DFT results

| Formula | Theory | Remark | Result |
|---|---|---|---|
| aluminum-doped 4H-SiC with a doping concentration of 10^18.8 cm⁻³, grown at 1900 °C, an anion share of 0.9 and a hydrogen pressure of 10^−1 bar | VASP (PBEsol with hybrid band edges) | hydrogen from H2 or its compound with the anion, whichever gives it the lower chemical potential | log₁₀(p/cm⁻³) 16.47; common logarithm of the compensating charge per cubic centimetre 15.05; log₁₀(solubility/cm⁻³) 19.95; supersaturation of the dopant -0.862 eV |
| WS2, doped with 10^15.7 cm⁻³ Nb, grown at 775 °C with anion share 0.6 | VASP (PBEsol with hybrid band edges) | - | log₁₀(p/cm⁻³) 15.46; supersaturation of the dopant -1.55 eV |